Simulation summary

β-Si3N4(0001) (6.0 NH2/nm², 6.0 NH/nm²), N atom (in H7HfIN3Si; bonded to H, Si and Hf) of the adsorbed product of the step Hf-N-H* + SiH2I2 → Hf-N-SiH2I* + HI (earlier: HfCl4 binds at N-H and loses Cl as HCl, then NH3 replaces the grafted group's Cl with NH2, releasing HCl (three times)), coverage 0.67 per nm² / r²SCAN+rVV10 (remark: the product may have lower forms) / internuclear distance of the nitrogen-hydrogen bond: 1.01 Å / internuclear distance of the nitrogen-silicon bond: 1.68 Å / internuclear distance of the nitrogen-hafnium bond: 2.15 Å / z − z(top heavy atom of the adsorbate-free surface): 1.8 Å